Computed values

transition-state theory on r2SCAN+rVV10 (no better than guessing on published processes) gives the initial uptake of tetrakis(dimethylamido)hafnium after the inhibitor butyl(dimethylamino)dimethylsilane (100 Pa; a full layer wherever it stays) on bare W(110) versus amorphous Si3N4 with 4.3 NH2 and 4.3 NH per nm² (precursor at 10 Pa) (remark: this method missed its lab check on sticking probabilities; first steps on ideal surfaces, not a film's selectivity; one patch of a glass that a learned potential made; the slab has a lower form; this approach missed its lab check on selectivity; uptake on W(110) may be too high) a log10[uptake rate on W(110) / uptake rate on Si3N4] at 150 °C of -15.7, a log10[uptake rate on W(110) / uptake rate on Si3N4] at 250 °C of -13.0 and a log10[uptake rate on W(110) / uptake rate on Si3N4] at 350 °C of -11.0.